DFT results

Task: estimate the PBEsol ΔSCF on HSE06 geometries result for a Si atom (bonded to 3 O at 1.63 to 1.64 Å and 1 Si at 2.46 Å; 1.4 Å from the defect's centre; 3.8 Å into the amorphous SiO2 from the interface) at an O vacancy (charge 0; 4.0 Å into the amorphous SiO2 from the interface) in a stack of SiO2 film on (11-20)-oriented 4H-SiC (remark: atoms' shifts narrowly missed their lab check; one small model of the interface; the frozen core made Si's shifts 12% too large in test molecules; includes this model's interface dipole).
Answer: core-level Si 2p binding-energy shift (relative to the mean line inside the 4H-SiC without the defect) 1.86 eV, initial-state part of the Si 2p shift (relative to the mean line inside the 4H-SiC without the defect) 0.83 eV and final-state (screening) part of the Si 2p shift (relative to the mean line inside the 4H-SiC without the defect) 1.03 eV

Q: What does transition-state theory on optB88-vdW//r²SCAN+rVV10 give for the reaction O-H* + BCl3 → O-BCl2* + HCl on NH2/OH/NH-terminated amorphous Si2N2O (1.7, 3.4 and 3.4 groups/nm², respectively) (at a gas pressure of 10 Pa, in a 1.18 nm² simulation cell) (remark: r2SCAN+rVV10 missed its lab check on sticking probabilities; a lower path may exist; a proton moves first, over the path's highest saddle; its edge-sharing tetrahedra may be unusually reactive; one patch of a glass that a learned potential made; the adsorbed by-product has given its proton to another atom; the slab has a lower form)?
A: The log10 of the reverse rate constant in s⁻¹ (250 °C) is 10.1.

Task: estimate the B3LYP-D4/C-PCM result for HF-mediated Si–Sn bond scission in the SiGeSn model cluster SiF3-SnH3 in water (3 extra explicit H2O, [etchant] = 1 M, associative pathway) (remark: this method missed its lab check).
Answer: Gibbs energy rise at 25 °C (between the two points that set ωB97M-V's barrier) 77.7 kJ/mol

Q: What does rev-vdW-DF2//r²SCAN+rVV10 give for CF2 on amorphous Al2O3 (7.2 F per nm²) (coverage 0.90 per nm², reacted: split into CF (on Al and O) and F (on Al), 1 C-F bond opened) (remark: not checked against measurements; one small patch, and a learned potential made the glass; the surface is metastable, as it has a lower form; other products may be lower)?
A: The reactive adsorption energy from the gas (negative if exothermic) is -2.99 eV.

Q: What does r²SCAN+rVV10 give for the reaction B2H6 → B2H5* + H* on clean germanium (100) surface with p(2×2) ordering of buckled dimers (1.28 nm² periodic slab model) (remark: other bonds change too)?
A: The length of the new B-Ge bond in the product is 2.06 Å and the length of the new H-Ge bond in the product is 1.54 Å.

Task: estimate the transition-state theory on r²SCAN-D4//PBE0-D3(BJ) result for the gas-phase reaction In(NEt2)3 → InH(NEt2)2 + EtN=CHMe (remark: not checked against measurements).
Answer: log10 of the high-pressure rate constant in s⁻¹ (200 °C) -1.5, log10 of the high-pressure rate constant in s⁻¹ (300 °C) 1.1 and log10 of the high-pressure rate constant in s⁻¹ (400 °C) 2.9

Task: estimate the HSE06 result for an O atom (bonded to 3 Hf at 2.08 to 2.21 Å; 0.8 Å into the amorphous HfO2 from the SiO2/HfO2 interface nearest the channel's lower face) in a stack of HfO2/SiO2 on Si(110) (remark: one small model of the interface).
Answer: intrinsic-atomic-orbital (IAO) charge of O (ground state) -0.82 e

Task: estimate the CCSD(T)//ωB97X-D3(BJ) result for the gas-phase dissociative ionization e⁻ + SeBr(NH2) → Se(NH2) + Br⁺ + 2 e⁻ (remark: not checked against measurements).
Answer: thermochemical threshold energy at 0 K 13.74 eV